{"compound": "Ge2HfSbTeTi", "space_group": "P4/nmm, no. 129", "method": "r2SCAN+rVV10", "shear modulus μ [GPa]": 77, "Young's modulus of elasticity [GPa]": 185}
{"compound": "Be4C9Ti9", "space_group": "R-3m, no. 166", "method": "DFT-r2SCAN", "shear modulus μ [GPa]": 205, "Young's modulus of elasticity [GPa]": 479}
{"compound": "Pt2Zn", "space_group": "P2/m", "method": "DFT-r2SCAN", "shear modulus μ [GPa]": 67, "Young's modulus of elasticity [GPa]": 183}
{"compound": "NbRu2Zr", "space_group": "Fm-3m, no. 225", "method": "DFT-r2SCAN", "shear modulus μ [GPa]": 56, "Young's modulus of elasticity [GPa]": 155}
{"compound": "Ag2CaO4", "space_group": "I41/a, no. 88", "method": "DFT-r2SCAN", "shear modulus μ [GPa]": 49, "Young's modulus of elasticity [GPa]": 129}
{"compound": "Al5LaO12Y2", "space_group": "I41/acd, no. 142", "method": "DFT-r2SCAN", "shear modulus μ [GPa]": 106, "Young's modulus of elasticity [GPa]": 265}
{"compound": "Ag5Nb8O24", "space_group": "P222, no. 16", "method": "DFT-r2SCAN", "shear modulus μ [GPa]": 61, "Young's modulus of elasticity [GPa]": 159}
{"compound": "Na2NbO6Sb", "space_group": "P21/c, no. 14", "method": "DFT-r2SCAN", "shear modulus μ [GPa]": 104, "Young's modulus of elasticity [GPa]": 251}
{"compound": "Zn2As2O7", "space_group": "P-3", "method": "r2SCAN+rVV10", "shear modulus μ [GPa]": 50, "Young's modulus of elasticity [GPa]": 131}
{"compound": "In4MgN4O", "space_group": "Imm2, no. 44", "method": "r2SCAN+rVV10", "shear modulus μ [GPa]": 50, "Young's modulus of elasticity [GPa]": 133}
{"compound": "PbSn7Te8", "space_group": "Pmmm", "method": "r2SCAN+rVV10", "shear modulus μ [GPa]": 31, "Young's modulus of elasticity [GPa]": 76}
{"compound": "TaWSi", "space_group": "P-62m", "method": "DFT-r2SCAN", "shear modulus μ [GPa]": 136, "Young's modulus of elasticity [GPa]": 346}